Calculated properties

A Se-for-O substitution (next to 6 Ba) in Ba3 Ni1 O4 (R-3c) (1 out of 16) was studied in PBEsol, where its total magnetic moment per cell equals 8 μB and its maximum local spin moment equals 1.248 μB. Au2 Ca3 Sr4 (C2/m) was studied in PBEsol (remark: without LO-TO splitting), where its highest Γ-point phonon frequency equals 178 1/cm. Within r2SCAN, the (001) Ge1 Ru5 Sc6 surface (Immm) (film thickness 13.5 Å) is found to have a theoretical energy band gap of 0.00 eV. Within PBEsol+SOC, Al4 Cr3 (I4/mmm) is found to have an electronic density of states near the Fermi level (within about 0.4 eV) of 0.548 states/eV per atom, a maximum local spin moment of 1.951 μB and a largest magnitude of the atomic orbital moment μ$_{L}$ of 0.006 μB. Within SOGGA11, a Sn-for-Al substitution in Al4 La1 Rh1 Si2 (P4/mmm) (1 out of 16) is found to have an electronic density of states near the Fermi level (within about 0.4 eV) of 0.311 states/eV per atom. A C-for-N substitution in La1 N2 Zr1 (R-3m) (1 out of 14) was studied in LDA (remark: doubtful: it includes the strain energy of another functional's geometry), where its substitutional energy equals 3.34 eV. Within r²SCAN+D4, a neutral C-on-N antisite in HgZnC4N4S4 (P1) (28-atom cell, from the pure elements) is found to have a formation enthalpy of 3.33 eV. Cs2 Pb2 S1 Te2 (C2/m) was studied in HSE06, where its enthalpy of formation equals -0.79 eV per atom. Al2 Mo1 Ti3 (P-3m1) was studied in EAM (force field), where its mean atomic volume equals 17.7 Å³ per atom. the (001) Sc1 Ti3 surface (Pmmn) (film thickness 20.9 Å) was studied in HSE06 (remark: doubtful: it includes the strain energy of another functional's geometry), where its surface energy equals 1.77 J/m². the (100) Cu1 Eu1 O1 Se1 surface (P4/nmm) (film thickness 3.9 Å) was studied in BEEF-vdW, where its E$_{vac}$ − E$_{F}$ equals 5.39 eV. A neutral Si vacancy (next to 1 Hf, 4 Mo and 5 Si) in HfWMo2Si8 (Cmmm) (24-atom cell, from the pure elements) was studied in MACE-MPA-0 (machine-learned potential), where its formation enthalpy equals 1.89 eV. A thin film exposing the (100) face of Ir1 O3 Sr2 (~7 Å thick, indexed on the ordered crystal's axes, outermost Ir replaced by Co) was studied in HSE06 (remark: doubtful), where its E$_{vac}$ − E$_{F}$ equals 2.73 eV. A thin film exposing the (111) face of Cs2 I6 Th1 (~14 Å thick, indexed on the ordered crystal's axes) was studied in HSE06, where its theoretical smallest direct gap equals 4.024 eV. A neutral Y-on-Co antisite in Mg3Y2Co2 (Cmmm) (35-atom cell, from the pure elements) was studied in r²SCAN+rVV10 (remark: doubtful: it includes the strain energy of another functional's geometry), where its formation enthalpy equals 0.35 eV. Within LDA, Cu2 La1 P2 (I4/mmm) is found to have an electronic density of states near the Fermi level (within about 0.2 eV) of 0.327 states/eV per atom.